Formula & System & Method & Remark & Result \\
\hline
amorphous In-Zn oxide (In:Zn = 1:2) & O atom (bonded to 2 In and 2 Zn; 2.59 Å from the defect) at an O vacancy holding one H (charge +1; as H on metal; the missing O was bonded to 2 In and 2 Zn; nearest metals Zn at 1.9 Å, In at 2.1 Å, In at 2.2 Å, Zn at 2.7 Å and Zn at 3.4 Å) & r2SCAN & such values missed their lab check; a learned potential made the glass; includes a lasting rearrangement of the glass & quadrupole coupling C_Q of ¹⁷O -2.00 MHz; field-gradient asymmetry η 0.27 \\
In-Ga-O in the amorphous phase (In:Ga at. ratio 1:5) & O atom (bonded to 3 Ga; 2.82 Å from the defect) at an O vacancy (charge 0; the missing O was bonded to 3 Ga; nearest metals Ga at 1.5 Å, Ga at 1.8 Å, Ga at 2.4 Å, Ga at 2.9 Å and In at 3.6 Å) & LAK on r2SCAN geometries & such values missed their lab check; a learned potential made the glass & quadrupole coupling C_Q of ¹⁷O 4.76 MHz \\
In-Ga-O in the amorphous phase (In:Ga at. ratio 3:1) & O atom (bonded to 1 In and 2 Ga at 1.84 to 2.12 Å), defect-free, quenched sample 5 & LAK on r2SCAN geometries & such values missed their lab check; a learned potential made the glass & quadrupole coupling C_Q of ¹⁷O 5.02 MHz \\
amorphous Ga-Zn oxide (Ga:Zn = 1:1) & O atom (bonded to 2 Ga and 1 Zn; 3.16 Å from the defect) at interstitial H (charge -1; as a hydroxyl; nearest metals Zn at 2.5 Å, Zn at 2.6 Å, Zn at 3.0 Å, Ga at 3.0 Å and Zn at 3.2 Å) & HSE06 on r2SCAN geometries & such values missed their lab check; a learned potential made the glass; metals trap two of the electrons & quadrupole coupling C_Q of ¹⁷O 6.08 MHz \\
a-In–Ga–Zn–O with cation ratio In:Ga:Zn = 3:1:2 & O atom (bonded to 3 In and 1 Ga; 2.99 Å from the defect) at an O vacancy with one H 2.0 Å away (charge -1; as H on metal; the missing O was bonded to 3 In; the metals nearest to the vacant site are In at 1.7 Å, In at 1.7 Å, In at 2.2 Å, Ga at 3.6 Å and Ga at 3.6 Å) & HSE06 on r2SCAN geometries & such values missed their lab check; a learned potential made the glass; metals trap two of the electrons, and in HSE06 such forms are almost never as stable as charge +1; the sign means little, as η is near 1 & quadrupole coupling C_Q of ¹⁷O -1.63 MHz \\
a-In–Ga–Zn–O with cation ratio In:Ga:Zn = 3:2:1 & O atom (neighbours Ga at 1.88 Å (which has 3 O), Zn at 1.93 Å (4 O), In at 2.14 Å (6 O); 2.49 Å from the defect) at an O vacancy holding one H (charge -1; as H on metal; the missing O was bonded to 2 In and 2 Ga; nearest metals Ga at 1.6 Å, In at 2.1 Å, Ga at 2.2 Å, In at 2.8 Å and Zn at 3.4 Å) & HSE06 on r2SCAN geometries & such values missed their lab check; a learned potential made the glass; it may ionize in a larger cell; metals trap two of the electrons, and in HSE06 such forms are almost never as stable as charge +1 & quadrupole coupling C_Q of ¹⁷O 4.32 MHz; field-gradient asymmetry η 0.39 \\
low-density amorphous InGaZnO$_4$ (4.75 g/cm³) & O atom (bonded to 2 In, 1 Ga and 1 Zn; 3.48 Å from the defect) at interstitial H (charge +1; as a hydroxyl; nearest metals Ga at 2.4 Å, Zn at 2.6 Å, In at 2.7 Å, Ga at 3.2 Å and Zn at 3.3 Å) & LAK on r2SCAN geometries & such values missed their lab check; a learned potential made the glass; includes a lasting rearrangement of the glass & quadrupole coupling C_Q of ¹⁷O 2.09 MHz \\
amorphous In-Ga-Zn oxide (In:Ga:Zn = 1:4:1) & O atom (bonded to 1 In, 2 Ga and 1 Zn at 1.83 to 2.11 Å), defect-free, quenched sample 7 & r2SCAN with semicore states & such values missed their lab check; a learned potential made the glass & quadrupole coupling C_Q of ¹⁷O -2.71 MHz \\
amorphous Ga-Zn oxide (Ga:Zn = 2:1) & O atom (bonded to 1 Ga and 3 Zn; to 1 Ga and 2 Zn without the defect; 2.82 Å from the defect) at an O vacancy holding one H (charge -1; as H on metal; the missing O was bonded to 3 Ga; nearest metals Ga at 1.5 Å, Ga at 1.7 Å, Ga at 2.1 Å, Zn at 3.6 Å and Ga at 3.6 Å) & LAK on r2SCAN geometries & such values missed their lab check; a learned potential made the glass; metals trap two of the electrons & quadrupole coupling C_Q of ¹⁷O -2.90 MHz \\
amorphous In-Zn oxide (In:Zn = 1:3) & O atom (bonded to 1 In and 3 Zn; 3.39 Å from the defect) at an O vacancy holding one H (charge -1; as H on metal; the missing O was bonded to 1 In and 3 Zn; nearest metals Zn at 1.9 Å, Zn at 2.0 Å, Zn at 2.1 Å, In at 2.2 Å and Zn at 3.1 Å) & LAK on r2SCAN geometries & such values missed their lab check; a learned potential made the glass; it may ionize in a larger cell; metals trap two of the electrons, and in HSE06 such forms are almost never as stable as charge +1; the sign means little, as η is near 1 & quadrupole coupling C_Q of ¹⁷O -2.03 MHz \\
In-Ga-O in the amorphous phase (In:Ga at. ratio 1:2) & O atom (bonded to 1 In and 2 Ga; 3.60 Å from the defect) at interstitial H (charge -1; as H on metal; nearest metals Ga at 1.6 Å, Ga at 1.8 Å, Ga at 2.9 Å, Ga at 3.1 Å and In at 3.2 Å) & r2SCAN & such values missed their lab check; a learned potential made the glass; usually not the lowest form at this charge; includes a lasting rearrangement of the glass & quadrupole coupling C_Q of ¹⁷O 5.31 MHz; field-gradient asymmetry η 0.51 \\
amorphous In-Ga oxide (In:Ga = 1:1) & O atom (bonded to 2 In and 1 Ga at 1.82 to 2.10 Å), defect-free, quenched sample 6 & r2SCAN with semicore states & such values missed their lab check; a learned potential made the glass & quadrupole coupling C_Q of ¹⁷O 4.95 MHz \\
Ga-Zn-O in the amorphous phase (Ga:Zn at. ratio 5:1) & O atom (bonded to 2 Ga and 1 Zn; to 1 Ga and 2 Zn without the defect; 2.57 Å from the defect) at an O vacancy (charge +2; the missing O was bonded to 3 Ga; nearest metals Ga at 1.9 Å, Ga at 2.6 Å, Ga at 2.8 Å, Ga at 3.0 Å and Ga at 3.0 Å) & HSE06 on r2SCAN geometries & such values missed their lab check; a learned potential made the glass; includes a lasting rearrangement of the glass & quadrupole coupling C_Q of ¹⁷O 6.10 MHz \\
amorphous In-Ga-Zn oxide (In:Ga:Zn = 3:1:1) & O atom (bonded to 2 In, 1 Ga and 1 Zn; 2.64 Å from the defect) at an O vacancy with one H 3.6 Å away (charge -1; as H on metal; the missing O was bonded to 2 In and 1 Zn; the metals nearest to the vacant site are In at 1.6 Å, In at 2.1 Å, In at 2.2 Å, Zn at 2.6 Å and Zn at 3.1 Å) & r2SCAN & such values missed their lab check; a learned potential made the glass; it may ionize in a larger cell; metals trap two of the electrons, and in HSE06 such forms are almost never as stable as charge +1 & quadrupole coupling C_Q of ¹⁷O -0.71 MHz; field-gradient asymmetry η 0.43 \\
amorphous In-Zn oxide (In:Zn = 1:5) & O atom (bonded to 1 In and 3 Zn; 3.16 Å from the defect) at interstitial H (charge -1; as a hydroxyl; nearest metals Zn at 2.4 Å, Zn at 2.5 Å, Zn at 2.7 Å, Zn at 2.8 Å and Zn at 2.8 Å) & LAK on r2SCAN geometries & such values missed their lab check; a learned potential made the glass; it may ionize in a larger cell; metals trap two of the electrons, and in HSE06 such forms are almost never as stable as charge +1 & quadrupole coupling C_Q of ¹⁷O 1.48 MHz \\
Ga$_2$O$_3$ with an amorphous structure & O atom (bonded to 3 Ga at 1.83 to 1.95 Å), defect-free, quenched sample 6 & LAK on r2SCAN geometries & such values missed their lab check; a learned potential made the glass & quadrupole coupling C_Q of ¹⁷O 4.48 MHz \\
In$_2$O$_3$ with an amorphous structure & O atom (bonded to 3 In; 2.05 Å from the defect) at interstitial H (charge +1; as a hydroxyl; nearest metals In at 2.6 Å, In at 2.7 Å, In at 3.1 Å, In at 3.3 Å and In at 3.4 Å) & LAK on r2SCAN geometries & such values missed their lab check; a learned potential made the glass; includes a lasting rearrangement of the glass & quadrupole coupling C_Q of ¹⁷O 3.81 MHz \\
a-In–Ga–Zn–O with cation ratio In:Ga:Zn = 2:3:1 & O atom (bonded to 1 Ga and 2 Zn; 2.69 Å from the defect) at interstitial H (charge +1; as a hydroxyl; nearest metals Ga at 2.3 Å, Zn at 2.5 Å, In at 2.6 Å, Ga at 3.0 Å and In at 3.2 Å) & r2SCAN & such values missed their lab check; a learned potential made the glass & quadrupole coupling C_Q of ¹⁷O 3.96 MHz; field-gradient asymmetry η 0.83 \\
amorphous In-Zn oxide (In:Zn = 1:1) & O atom (bonded to 3 In and 1 Zn; 3.20 Å from the defect) at interstitial H (charge -1; as a hydroxyl; nearest metals In at 2.6 Å, In at 2.7 Å, In at 3.2 Å, In at 3.2 Å and In at 3.4 Å) & LAK on r2SCAN geometries & such values missed their lab check; a learned potential made the glass; it may ionize in a larger cell; metals trap two of the electrons, and in HSE06 such forms are almost never as stable as charge +1 & quadrupole coupling C_Q of ¹⁷O 1.40 MHz \\
Ga-Zn-O in the amorphous phase (Ga:Zn at. ratio 1:5) & O atom (bonded to 2 Ga and 2 Zn; 3.74 Å from the defect) at an O vacancy (charge 0; the missing O was bonded to 1 Ga and 3 Zn; nearest metals Ga at 1.5 Å, Zn at 1.6 Å, Zn at 2.7 Å, Zn at 2.8 Å and Zn at 3.1 Å) & r2SCAN & such values missed their lab check; a learned potential made the glass & quadrupole coupling C_Q of ¹⁷O 4.17 MHz; field-gradient asymmetry η 0.39 \\
a-In–Ga–Zn–O with cation ratio In:Ga:Zn = 2:1:2 & O atom (bonded to 2 In, 1 Ga and 1 Zn; 3.18 Å from the defect) at an O vacancy (charge 0; the missing O was bonded to 2 In and 1 Zn; nearest metals In at 1.7 Å, In at 1.9 Å, Zn at 2.0 Å, Zn at 2.9 Å and Ga at 3.6 Å) & HSE06 on r2SCAN geometries & such values missed their lab check; a learned potential made the glass & quadrupole coupling C_Q of ¹⁷O 3.37 MHz \\
a-In–Ga–Zn–O with cation ratio In:Ga:Zn = 10:1:1 & O atom (bonded to 2 In and 1 Ga at 1.85 to 2.13 Å), defect-free, quenched sample 6 & LAK on r2SCAN geometries & such values missed their lab check; a learned potential made the glass & quadrupole coupling C_Q of ¹⁷O 4.37 MHz \\
a-In–Ga–Zn–O with cation ratio In:Ga:Zn = 5:1:3 & O atom (bonded to 2 In and 2 Zn; 3.63 Å from the defect) at interstitial H (charge +1; as a hydroxyl; nearest metals Ga at 2.3 Å, In at 2.5 Å, Ga at 2.8 Å, In at 2.9 Å and Zn at 3.0 Å) & LAK on r2SCAN geometries & such values missed their lab check; a learned potential made the glass; includes a lasting rearrangement of the glass & quadrupole coupling C_Q of ¹⁷O 2.72 MHz \\
a-In–Ga–Zn–O with cation ratio In:Ga:Zn = 5:1:6 & O atom (bonded to 2 In and 2 Zn; to 2 In and 3 Zn without the defect; 2.90 Å from the defect) at an O vacancy (charge 0; the missing O was bonded to 1 In and 2 Zn; nearest metals In at 1.3 Å, Zn at 1.7 Å, Zn at 2.7 Å, Zn at 2.8 Å and Zn at 3.2 Å) & LAK on r2SCAN geometries & such values missed their lab check; a learned potential made the glass; includes a lasting rearrangement of the glass & quadrupole coupling C_Q of ¹⁷O 2.45 MHz \\